DFT results

- perovskite SrTiO3 with 4 Ca for Sr in 8 formula units, one quasi-random cell, (001) film clamped to the lattice of SrVO3, space group Pm, pseudocubic axes a ≤ b: PBEsol on r2SCAN+rVV10 geometries (remark: not checked against measurements; for one orientation of the dopants) site-averaged aa component of the Ti Born effective charge tensor 7.01 e, average Born effective charge of Ti along the b axis 7.06 e, mean Born effective charge Z*_cc of Ti 6.14 e, site-averaged aa component of the O Born effective charge tensor -3.17 e, average Born effective charge of O along the b axis -3.20 e, mean Born effective charge Z*_cc of O -2.89 e
- Sn-alloyed BaTiO3 perovskite with 2 Sn on the Ti sublattice per 8 formula units, stress-free SQS, one configuration, sp. gr. Cm, pseudocubic c ≥ b ≥ a: PBEsol on r2SCAN+rVV10 geometries (remark: not checked against measurements) site-averaged aa component of the Ti Born effective charge tensor 6.02 e, average Born effective charge of Ti along the b axis 6.02 e, mean Born effective charge Z*_cc of Ti 5.59 e, site-averaged aa component of the O Born effective charge tensor -2.86 e, average Born effective charge of O along the b axis -2.86 e, mean Born effective charge Z*_cc of O -2.72 e
- perovskite-type SrTiO3 with 2 Gd and 1 vacancy, both on the Sr sublattice, per 8 formula units, lowest arrangement found, stress-free, space group Pmm2, pseudocubic axes a ≤ b ≤ c: PBEsol on r2SCAN+rVV10 geometries (remark: not checked against measurements) site-averaged aa component of the Ti Born effective charge tensor 6.85 e, average Born effective charge of Ti along the b axis 6.86 e, mean Born effective charge Z*_cc of Ti 5.33 e, site-averaged aa component of the O Born effective charge tensor -3.15 e, average Born effective charge of O along the b axis -3.15 e, mean Born effective charge Z*_cc of O -2.63 e
- anatase polymorph of TiO2 with 1 Y and 1 P incorporated substitutionally at Ti sites for every 8 formula units, lowest-energy configuration found, zero stress, space group Cm, ideal anatase axes with a ≤ b: PBEsol on r2SCAN+rVV10 geometries (remark: not checked against measurements; the anatase cell is partly reconstructed) site-averaged aa component of the Ti Born effective charge tensor 6.23 e, average Born effective charge of Ti along the b axis 5.90 e, mean Born effective charge Z*_cc of Ti 4.32 e, site-averaged aa component of the Y Born effective charge tensor 4.03 e, average Born effective charge of Y along the b axis 3.86 e, mean Born effective charge Z*_cc of Y 4.63 e
- anatase TiO2 with 3 Ga for Ti and 1 interstitial Ga in 16 formula units, lowest arrangement found, stress-free, space group P1, the ideal anatase cell's axes a ≤ b: PBEsol on r2SCAN+rVV10 geometries (remark: not checked against measurements) site-averaged aa component of the Ti Born effective charge tensor 6.05 e, average Born effective charge of Ti along the b axis 6.07 e, mean Born effective charge Z*_cc of Ti 5.38 e, site-averaged aa component of the Ga Born effective charge tensor 3.70 e, average Born effective charge of Ga along the b axis 3.57 e, mean Born effective charge Z*_cc of Ga 3.65 e
- rutile TiO2 with 1 Y for Ti and 1 Cl for O in 8 formula units, lowest arrangement found, stress-free, space group Cm, the ideal rutile cell's axes a ≤ b: PBEsol on r2SCAN+rVV10 geometries (remark: not checked against measurements; its symmetry isn't settled) site-averaged aa component of the Ti Born effective charge tensor 5.44 e, average Born effective charge of Ti along the b axis 5.45 e, mean Born effective charge Z*_cc of Ti 6.28 e, site-averaged aa component of the Y Born effective charge tensor 4.26 e, average Born effective charge of Y along the b axis 4.26 e, mean Born effective charge Z*_cc of Y 5.54 e
- Sn-doped rutile TiO2 (1 Sn replacing Ti in 8 formula units), P1 phase, (110) film epitaxially constrained to the IrO2 lattice, ideal rutile frame with a ≤ b: PBEsol on r2SCAN+rVV10 geometries (remark: not checked against measurements) site-averaged aa component of the Ti Born effective charge tensor 6.21 e, average Born effective charge of Ti along the b axis 6.21 e, mean Born effective charge Z*_cc of Ti 6.89 e, site-averaged aa component of the Sn Born effective charge tensor 4.84 e, average Born effective charge of Sn along the b axis 4.84 e, mean Born effective charge Z*_cc of Sn 5.28 e
- rutile TiO2, (001) film strained 50% of the way to the lattice of RhO2, space group P42/mnm, the ideal rutile cell's axes a ≤ b: PBEsol on r2SCAN+rVV10 geometries (remark: not checked against measurements) site-averaged aa component of the Ti Born effective charge tensor 6.43 e, average Born effective charge of Ti along the b axis 6.43 e, mean Born effective charge Z*_cc of Ti 7.57 e, site-averaged aa component of the O Born effective charge tensor -3.21 e, average Born effective charge of O along the b axis -3.21 e, mean Born effective charge Z*_cc of O -3.79 e
- TiO2 in the rutile structure with Ca on 1 of the Ti sites and F on 2 of the O sites in 16 formula units, lowest-energy config. found, stress = 0, SG P1, ideal rutile axes, a ≤ b: PBEsol on r2SCAN+rVV10 geometries (remark: not checked against measurements; the rutile cell can't hold a distortion that may lower it) site-averaged aa component of the Ti Born effective charge tensor 5.89 e, average Born effective charge of Ti along the b axis 5.83 e, mean Born effective charge Z*_cc of Ti 7.06 e, site-averaged aa component of the Ca Born effective charge tensor 2.70 e, average Born effective charge of Ca along the b axis 2.71 e, mean Born effective charge Z*_cc of Ca 3.12 e
- anatase TiO2:Gd (2 Gd replacing Ti, 1 O vacancy, 8-formula-unit cell), lowest-energy config. found, stress σ = 0, s.g. P1, ideal anatase axes a ≤ b: PBEsol on r2SCAN+rVV10 geometries (remark: not checked against measurements; the anatase cell is probably only metastable; the anatase cell is partly reconstructed) site-averaged aa component of the Ti Born effective charge tensor 5.17 e, average Born effective charge of Ti along the b axis 4.95 e, mean Born effective charge Z*_cc of Ti 5.42 e, site-averaged aa component of the Gd Born effective charge tensor 4.02 e, average Born effective charge of Gd along the b axis 4.36 e, mean Born effective charge Z*_cc of Gd 4.37 e
- anatase-type TiO2 doped with 1 Ti-site Al and 1 O-site Cl per 16 formula units, lowest-energy config. found, stress σ = 0, s.g. P1, ideal anatase axes a ≤ b: PBEsol on r2SCAN+rVV10 geometries (remark: not checked against measurements) site-averaged aa component of the Ti Born effective charge tensor 6.44 e, average Born effective charge of Ti along the b axis 6.16 e, mean Born effective charge Z*_cc of Ti 5.59 e, site-averaged aa component of the Al Born effective charge tensor 3.65 e, average Born effective charge of Al along the b axis 3.71 e, mean Born effective charge Z*_cc of Al 3.46 e
- Sn-doped rutile TiO2 (2 Sn replacing Ti in 8 formula units), single SQS, zero stress, space group P1, ideal rutile axes with a ≤ b: PBEsol on r2SCAN+rVV10 geometries (remark: not checked against measurements) site-averaged aa component of the Ti Born effective charge tensor 5.97 e, average Born effective charge of Ti along the b axis 5.96 e, mean Born effective charge Z*_cc of Ti 7.11 e, site-averaged aa component of the Sn Born effective charge tensor 4.52 e, average Born effective charge of Sn along the b axis 4.52 e, mean Born effective charge Z*_cc of Sn 5.29 e
- TiO2 in the rutile structure with La on 2 of the Ti sites and 1 O site left vacant in 8 formula units, (001) film at a biaxial strain of 0%, lowest-energy atomic arrangement found, space group P1, ideal rutile basis with a ≤ b: PBEsol on r2SCAN+rVV10 geometries (remark: not checked against measurements; the rutile cell is partly reconstructed) site-averaged aa component of the Ti Born effective charge tensor 4.70 e, average Born effective charge of Ti along the b axis 4.81 e, mean Born effective charge Z*_cc of Ti 5.52 e, site-averaged aa component of the La Born effective charge tensor 4.20 e, average Born effective charge of La along the b axis 4.40 e, mean Born effective charge Z*_cc of La 4.65 e
- anatase TiO2 with 1 La for Ti and 1 Ta for Ti in 8 formula units, lowest arrangement found, stress-free, space group P1, the ideal anatase cell's axes a ≤ b: PBEsol on r2SCAN+rVV10 geometries (remark: not checked against measurements) site-averaged aa component of the Ti Born effective charge tensor 6.06 e, average Born effective charge of Ti along the b axis 6.10 e, mean Born effective charge Z*_cc of Ti 5.18 e, site-averaged aa component of the La Born effective charge tensor 3.86 e, average Born effective charge of La along the b axis 4.40 e, mean Born effective charge Z*_cc of La 4.86 e
- rutile-type TiO2 with 4 substitutional Ga on the Ti sublattice and 2 vacancies on the O sublattice per 8-formula-unit cell, lowest-energy config. found, stress = 0, SG P1, ideal rutile axes, a ≤ b: PBEsol on r2SCAN+rVV10 geometries (remark: not checked against measurements; the rutile cell is probably only metastable) site-averaged aa component of the Ti Born effective charge tensor 5.30 e, average Born effective charge of Ti along the b axis 5.40 e, mean Born effective charge Z*_cc of Ti 6.07 e, site-averaged aa component of the Ga Born effective charge tensor 3.12 e, average Born effective charge of Ga along the b axis 3.23 e, mean Born effective charge Z*_cc of Ga 3.57 e
- Hf-doped rutile TiO2 (1 Hf replacing Ti in 8 formula units), (001) epilayer with 0% strain along both in-plane directions, space group C2/m, axes as in undistorted rutile, ordered a ≤ b: PBEsol on r2SCAN+rVV10 geometries (remark: not checked against measurements) site-averaged aa component of the Ti Born effective charge tensor 6.01 e, average Born effective charge of Ti along the b axis 6.01 e, mean Born effective charge Z*_cc of Ti 7.38 e, site-averaged aa component of the Hf Born effective charge tensor 5.88 e, average Born effective charge of Hf along the b axis 5.88 e, mean Born effective charge Z*_cc of Hf 7.04 e
- perovskite cell of 4 SrTiO3 units with co-substitution of 1 Sr by La and 1 Ti by Al, lowest arrangement found, (111) film clamped to the lattice of SrRuO3, space group P1, pseudocubic axes a ≤ b ≤ c: PBEsol on r2SCAN+rVV10 geometries (remark: not checked against measurements; for one orientation of the dopants) site-averaged aa component of the Ti Born effective charge tensor 6.35 e, average Born effective charge of Ti along the b axis 6.58 e, mean Born effective charge Z*_cc of Ti 6.46 e, site-averaged aa component of the Al Born effective charge tensor 3.94 e, average Born effective charge of Al along the b axis 3.87 e, mean Born effective charge Z*_cc of Al 3.99 e
- periodic (101) heterostructure of rutile-structured TiO2 and SnO2, cation planes per layer: 1/1, stress: zero, SG Pc, axes: ideal rutile: PBEsol on r2SCAN+rVV10 geometries (remark: not checked against measurements) site-averaged aa component of the Ti Born effective charge tensor 5.83 e, average Born effective charge of Ti along the b axis 6.04 e, mean Born effective charge Z*_cc of Ti 6.36 e, site-averaged aa component of the Sn Born effective charge tensor 4.23 e, average Born effective charge of Sn along the b axis 4.24 e, mean Born effective charge Z*_cc of Sn 5.28 e
- anatase polymorph of TiO2 with 1 La and 1 Ta incorporated substitutionally at Ti sites for every 16 formula units, lowest-energy config. found, stress σ = 0, s.g. C2, ideal anatase axes a ≤ b: PBEsol on r2SCAN+rVV10 geometries (remark: not checked against measurements) site-averaged aa component of the Ti Born effective charge tensor 6.18 e, average Born effective charge of Ti along the b axis 6.18 e, mean Born effective charge Z*_cc of Ti 5.23 e, site-averaged aa component of the Ta Born effective charge tensor 6.75 e, average Born effective charge of Ta along the b axis 6.75 e, mean Born effective charge Z*_cc of Ta 7.04 e
- r-TiO2 (rutile phase), (110) film strained 50% of the way to the lattice of MoO2, space group Imma, the ideal rutile cell's axes a ≤ b: PBEsol on r2SCAN+rVV10 geometries (remark: not checked against measurements) site-averaged aa component of the Ti Born effective charge tensor 5.80 e, average Born effective charge of Ti along the b axis 5.80 e, mean Born effective charge Z*_cc of Ti 7.53 e, site-averaged aa component of the O Born effective charge tensor -2.90 e, average Born effective charge of O along the b axis -2.90 e, mean Born effective charge Z*_cc of O -3.77 e
- perovskite SrTiO3 with 1 Ba for Sr in 4 formula units, (110) film at +2% biaxial strain, space group Pm, pseudocubic axes a ≤ b: PBEsol on r2SCAN+rVV10 geometries (remark: not checked against measurements; for one orientation of the dopants) site-averaged aa component of the Ti Born effective charge tensor 6.63 e, average Born effective charge of Ti along the b axis 6.63 e, mean Born effective charge Z*_cc of Ti 6.04 e, site-averaged aa component of the O Born effective charge tensor -3.08 e, average Born effective charge of O along the b axis -3.08 e, mean Born effective charge Z*_cc of O -2.90 e
- perovskite SrTiO3/CaZrO3 (001) superlattice, 1 and 1 cation planes in turn, stress-free, space group Pc, pseudocubic axes a ≤ b: PBEsol on r2SCAN+rVV10 geometries (remark: not checked against measurements) site-averaged aa component of the Ti Born effective charge tensor 5.91 e, average Born effective charge of Ti along the b axis 5.91 e, mean Born effective charge Z*_cc of Ti 5.90 e, site-averaged aa component of the Zr Born effective charge tensor 5.92 e, average Born effective charge of Zr along the b axis 5.92 e, mean Born effective charge Z*_cc of Zr 6.31 e
- periodic (100) heterostructure of rutile-structured TiO2 and GeO2, alternating 5 and 1 cation planes, zero stress, space group P2/m, ideal rutile axes: PBEsol on r2SCAN+rVV10 geometries (remark: not checked against measurements) site-averaged aa component of the Ti Born effective charge tensor 5.68 e, average Born effective charge of Ti along the b axis 5.88 e, mean Born effective charge Z*_cc of Ti 7.65 e, site-averaged aa component of the Ge Born effective charge tensor 6.10 e, average Born effective charge of Ge along the b axis 5.23 e, mean Born effective charge Z*_cc of Ge 4.47 e
- anatase TiO2 with 1 Ga for Ti and 1 interstitial H in 8 formula units, lowest arrangement found, stress-free, space group P1, the ideal anatase cell's axes a ≤ b: PBEsol on r2SCAN+rVV10 geometries (remark: not checked against measurements) site-averaged aa component of the Ti Born effective charge tensor 6.44 e, average Born effective charge of Ti along the b axis 6.18 e, mean Born effective charge Z*_cc of Ti 5.35 e, site-averaged aa component of the Ga Born effective charge tensor 3.95 e, average Born effective charge of Ga along the b axis 3.53 e, mean Born effective charge Z*_cc of Ga 3.96 e